We ran HSE06, intrinsic part, bands filled at 300 K on chalcopyrite TlAgTe2 and found that its spin Hall conductivity (HSE06) is -1 ħ/e S/cm and its HSE06 intrinsic SHC for a spin current polarized along its flow direction is 3 ħ/e S/cm.

We ran HSE06, intrinsic part, bands filled at 300 K on PbSbTe (#156) and found that its spin Hall conductivity (HSE06) is 16 ħ/e S/cm and its HSE06 intrinsic SHC for a spin current polarized along its flow direction is 29 ħ/e S/cm.

We ran HSE06, intrinsic part, bands filled at 300 K on SrPtGe (#198) and found that its spin Hall conductivity (HSE06) is 306 ħ/e S/cm and its HSE06 intrinsic SHC for a spin current polarized along its flow direction is 33 ħ/e S/cm.

We ran HSE06, intrinsic part, bands filled at 300 K on Pa3SnN4 (#123) and found that its spin Hall conductivity (HSE06) is -48 ħ/e S/cm and its HSE06 intrinsic SHC for a spin current polarized along its flow direction is 22 ħ/e S/cm.

We ran HSE06, intrinsic part, bands filled at 300 K on 1T-silicon ditelluride and found that its spin Hall conductivity (HSE06) is 71 ħ/e S/cm and its HSE06 intrinsic SHC for a spin current polarized along its flow direction is 52 ħ/e S/cm.

When pilsenite (Bi4Te3) (R-3m) is calculated with HSE06, intrinsic part, bands filled at 300 K, the spin Hall conductivity (HSE06) is 571 ħ/e S/cm and the HSE06 intrinsic SHC for a spin current polarized along its flow direction is 219 ħ/e S/cm.